Computed values

Formula & System & Method & Remark & Surface preparation energy (distortion to the adsorption geometry) [eV] & E(adsorbate in adsorbed geometry) − E(relaxed free adsorbate) [eV] & Interaction energy of the strained adsorbate and surface in the distortion/interaction analysis [eV] & non-local van der Waals contribution to the adsorption energy [eV] \\
\hline
pyridine adsorbed on AlN(0001), with OH on three in four of the top Al atoms and H2O on the rest & coverage 1.00 per nm², intact & r²SCAN+rVV10 & the slab has an unscreened polarization field; the surface is metastable, as it has a lower form & 0.60 & 0.02 & -1.23 & -0.25 \\
RuCp2 adsorbed on graphite(0001) & coverage 0.77 per nm², intact & r²SCAN+rVV10 & - & 0.00 & 0.00 & -0.55 & -0.44 \\